According to optB86b-vdW, a bilayer of GaSe-type Ga2SeTe (Te-Ga-Ga-Se from the bottom) on GaSe-type Ga2SeTe (Se-Ga-Ga-Te from the bottom) sliding from AbbA BccB to AbbA CaaC stacking (sites lettered from the bottom, anions in capitals) (remark: not checked against measurements; sensitive to the choice of valence shells) has an energy of a shear domain wall (Frenkel-Kontorova model) of 0.696 eV/nm, an energy of a tensile domain wall (Frenkel-Kontorova model) of 1.114 eV/nm and a width of a tensile domain wall (Frenkel-Kontorova model) of 6.27 nm.
According to LDA, a bilayer of BiTeBr (Br-Bi-Te from the bottom) on BiTeBr (Te-Bi-Br from the bottom) sliding from AbC AcB to AbC BaC stacking (sites lettered from the bottom, anions in capitals) (remark: not checked against measurements) has an energy of a shear domain wall (Frenkel-Kontorova model) of 0.493 eV/nm, an energy of a tensile domain wall (Frenkel-Kontorova model) of 0.816 eV/nm and a width of a tensile domain wall (Frenkel-Kontorova model) of 4.74 nm.
At the rev-vdW-DF2 level, an antiparallel CdI2-type ZnBr2 bilayer, AbC AcB → AbC BaC interlayer sliding (stacking listed bottom to top, anions in uppercase) (remark: not checked against measurements; sensitive to the choice of valence shells) shows an energy of a shear domain wall (Frenkel-Kontorova model) of 0.379 eV/nm, an energy of a tensile domain wall (Frenkel-Kontorova model) of 0.685 eV/nm and a width of a tensile domain wall (Frenkel-Kontorova model) of 5.59 nm.
At the r²SCAN+rVV10 level, a parallel bilayer of GaS sliding from AbbA BccB to AbbA CaaC stacking (under a vertical pressure of 2 GPa, sites lettered from the bottom, anions in capitals) (remark: not checked against measurements) shows an energy of a shear domain wall (Frenkel-Kontorova model) of 1.044 eV/nm, an energy of a tensile domain wall (Frenkel-Kontorova model) of 1.688 eV/nm and a width of a tensile domain wall (Frenkel-Kontorova model) of 5.08 nm.